Computed values

Task: estimate the SevenNet-l3i5 (machine-learned potential) result for W3RuCN3 [P3m1].
Answer: enthalpy of formation 0.0 eV/atom

Q: What does r²SCAN give for AsO4Sc [No. 82] (remark: doubtful: it includes the strain energy of another functional's geometry)?
A: The enthalpy of formation is -2.3 eV/atom.

Task: estimate the PBEsol result for CrMoO6 [No. 90].
Answer: enthalpy of formation -1.7 eV/atom

Q: What does r²SCAN give for CrN2Zr [No. 164] (remark: not the ground state)?
A: The enthalpy of formation is -1.1 eV/atom.